At the r²SCAN level, the recoil ejection of F from the surface of initially bare diamond(100), with symmetric dimers (2×1), then modified (added F: 2.0 per nm²) (fluorine at the very top of the slab, attached through 1 F–C bond, recoiling perpendicularly outward, 0 K, 1.01 nm² cell) shows a F–C internuclear separation for the bond holding it to the surface before the recoil is applied of 1.38 Å and a pre-kick Bader charge of the kicked F of -0.66 e.